{"formula": "GeF2", "sg": "Pnma", "xc": "HSE06@PBE", "calculated band gap [eV]": 5.24}
{"formula": "VZrSe3Te", "case": "2D sheet", "xc": "DFT-PBEsol", "net moment [μB/atom]": 0.20}
{"formula": "Al2RhCo", "sg": "P4/mmm", "case": "at 12 GPa", "xc": "DFT-PBE", "density of states within about 0.2 eV of the Fermi level [states/eV per atom]": 0.366, "spin polarisation near the Fermi level [%]": 12.51, "largest spin moment on one atom [μB]": 0.153}
{"formula": "Cd5S2SeTe2", "sg": "R3m", "case": "-0.75% uniaxial strain along [0001]", "xc": "PET-MAD-S 1.6 (machine-learned potential)", "volume [Å³/atom]": 29.7}
{"formula": "Zr2WSiO8", "sg": "R3m", "case": "+2.25% uniaxial strain along [0001], other dimensions held", "xc": "DFT-PBEsol", "remark": "doubtful: the average over energy may be far from the value at the Fermi level itself, and can even change the other way", "density of states within about 0.4 eV of the Fermi level [states/eV per atom]": 0.345}
{"formula": "LiBeP", "sg": "P4/nmm", "xc": "WC", "remark": "doubtful: it includes the strain energy of another functional's geometry", "energy of formation [eV/atom]": -0.59}
{"formula": "GeSi7", "sg": "R3m", "case": "+0.8% biaxial strain in the (0001) plane", "xc": "GFN1-xTB (tight binding)", "mean electron mass [m_e]": 0.31}
{"formula": "Zr2GeSiO8", "sg": "I-4", "case": "-0.8% uniaxial strain along [100]", "xc": "HSE06@PBE", "calculated band gap [eV]": 6.02}